First-principles data

At the HSE level, ScInSb2S6 [R3m] (-3% equibiaxial strain in (0001)) shows a theoretical E_gap of 0.80 eV.